Calculated properties

Formula; System; Functional; Remark; EA_ad [eV]; VDE of the anion [eV]
gaseous As(NH2)(OtBu)2; name: aminobis(tert-butoxy)arsine; r²SCAN-D4//ωB97X-D3(BJ); "not checked against measurements; the ion is at best metastable"; 0.03; 1.61